Calculated properties

Q: What does r²SCAN+rVV10 give for a surface Mo atom (bonded to O and 10 Mo, and to 2 F of the adsorbate; 1.1 Å below the adsorbate-free surface's top heavy atom) beside reacted ClF3 (split into Cl (on Mo) and 3 × F (on Mo)) on Mo(110) slab with a p(2×1) array of O adatoms in threefold-coordinated hollows (½ monolayer) (adsorption density 0.89 nm⁻²) (remark: other products may be lower)?
A: The bond length Mo-O is 2.07 Å, the shortest bond length Mo-Mo is 2.66 Å, the longest bond length Mo-Mo is 3.21 Å, the shortest bond length Mo-F (to the adsorbate) is 2.11 Å and the longest bond length Mo-F (to the adsorbate) is 2.14 Å.